First-principles data

crystal & symmetry & method & energy offset between the first and second valence bands [eV] \\
\hline
rhombohedral Sc$_{3}$RhS$_{6}$ & R$\bar{3}$, No. 148 & DFT-r2SCAN & 0.26 \\
BiOF & Pnma & r²SCAN+rVV10 & 0.00 \\
monoclinic Cs$_{2}$Zn$_{2}$S$_{3}$ & C2/m, No. 12 & r²SCAN+rVV10 & 0.47 \\
monoclinic Ca$_{2}$ErPaSb$_{4}$ & P2/m, No. 10 & r²SCAN+rVV10 & 0.00 \\
C5H8N4O2 & Pca21 & r²SCAN+rVV10 & 0.00 \\
orthorhombic ruthenium(III) bromide (RuBr$_{3}$) & Pmmn, No. 59 & r²SCAN+rVV10 & 0.00 \\
alunite (KAl$_{3}$(SO$_{4}$)$_{2}$(OH)$_{6}$) & - & DFT-r2SCAN & 0.10 \\
tetragonal Ag$_{5}$GaBr$_{8}$ & I$\bar{4}$m2, No. 119 & r²SCAN+rVV10 & 0.13 \\
triclinic C$_{16}$H$_{13}$ClFN$_{3}$O$_{2}$S & P$\bar{1}$, No. 2 & r²SCAN+rVV10 & 0.31 \\
trigonal yttrium(III) chloride (YCl$_{3}$) & P$\bar{3}$1c, No. 163 & r²SCAN+rVV10 & 0.13 \\
orthorhombic Cs$_{2}$AgNbS$_{4}$ & Fddd, No. 70 & r²SCAN+rVV10 & 0.17 \\
monoclinic SbAs$_{3}$Se$_{6}$ & P2$_{1}$/m, No. 11 & r²SCAN+rVV10 & 0.19 \\
NaLaMgTeO6 & P21/m & DFT-r2SCAN & 0.00 \\
monoclinic KHoBeF$_{6}$ & P2$_{1}$/m, No. 11 & DFT-r2SCAN & 0.07 \\
trigonal Rb$_{2}$PtHgH$_{6}$ & P$\bar{3}$m1, No. 164 & r²SCAN+rVV10 & 0.62 \\
tetragonal CsKGeBr$_{4}$ & I4mm, No. 107 & r²SCAN+rVV10 & 1.78 \\
monoclinic Rb$_{3}$YCl$_{6}$ & C2/c, No. 15 & r²SCAN+rVV10 & 0.00 \\
NaSnF5 & C2/c & DFT-r2SCAN & 0.00 \\
monoclinic BaBON & P2$_{1}$/c, No. 14 & DFT-r2SCAN & 0.00 \\
orthorhombic RaNiO$_{2}$ & Cmcm, No. 63 & r²SCAN+U & 0.19 \\
orthorhombic Ba$_{4}$AgCuO$_{6}$ & Cmcm, No. 63 & DFT-r2SCAN & 0.13 \\
Y2ZrSe5 & Cmcm & r²SCAN+rVV10 & 0.68 \\
calciborite (CaB2O4) & Pccn & DFT-r2SCAN & 0.00 \\
trigonal NaTlTiF$_{6}$ & P312, No. 149 & DFT-r2SCAN & 1.65 \\